| Formula | Space group | System | Theory | Remark | Result |
|---|---|---|---|---|---|
| Ba2 F1 H1 I2 | #115 | - | HSE06 | - | computed E<sub>g</sub>^dir 4.452 eV |
| CdKI<sub>2</sub>Br | P4/mmm | - | HSE06 | - | computed E<sub>g</sub>^dir 1.420 eV |
| SnSc<sub>2</sub>N<sub>3</sub> | Immm | - | PET-OMAD-S (machine-learned potential) | - | ΔE<sub>f</sub> -1.2 eV per atom |
| Cd4Zn2Se3STe2 | C2 | - | PBEsol | - | B<sub>0</sub> 53 GPa |
| SnZnCu<sub>2</sub>Se<sub>2</sub>S<sub>2</sub> | Pmn2<sub>1</sub> | - | HSE06 | doubtful: it includes the strain energy of another functional's geometry | excess enthalpy over a mechanical mixture of Pmn21 Cu<sub>2</sub>ZnSnS<sub>4</sub> and Pmn21 Cu<sub>2</sub>ZnSnSe<sub>4</sub> 10.27 meV per atom |
| zircon lutetium vanadate | - | - | r2SCAN | - | G<sub>H</sub> 56.84 GPa; E<sub>VRH</sub> 151.6 GPa; elastic stiffness coefficient c<sub>11</sub> 276.7 GPa; elastic stiffness coefficient c<sub>12</sub> 57.98 GPa; elastic stiffness coefficient c<sub>13</sub> 94.91 GPa; elastic stiffness coefficient c<sub>33</sub> 328.6 GPa |
| Cd<sub>2</sub>MgTe<sub>3</sub> | Cmc2<sub>1</sub> | -2.25% uniaxial strain along [001], other dimensions held | DSH | - | computed energy gap 2.7 eV |
| TiVC2 | R3m | - | r2SCAN | - | softest optical mode frequency at q = 0 (negative if unstable) 231.5 cm^-1 |